Simulation summary

α-cristobalite SiO2(101) surface with 4.9 single silanol groups per nm², band of the O-C stretch of CH3 bonded to O (mixed with the Hf-O stretch of O bonded to C and Hf; the higher in wavenumber of 2 such; one mode per cell) at the reacting site after the step O-Hf(OMe)3* + H2O → O-Hf(OH)(OMe)2* + MeOH (earlier: Hf(OMe)4 monomer binds at O-H and loses OMe as MeOH), simulation cell of 1.6 nm² by r2SCAN+rVV10 (remark: not checked against measurements; the product may have lower forms) -> IIR per cell (E ⊥ surface) 160 km/mol